Simulation summary

Crystal & Space group & Functional & C44 [GPa] & Polycrystalline Poisson's ratio ν (Hill average) & Speed of sound (longitudinal, polycrystalline) [km s⁻¹] & Isotropic aggregate V_S [km s⁻¹] & Debye temperature derived from elastic moduli [K] \\
\hline
tetragonal YHf4Co5 & P4/mmm, no. 123 & PET-OMat-S (machine-learned potential) & 46.37 & 0.324 & 4.236 & 2.160 & 284.2 \\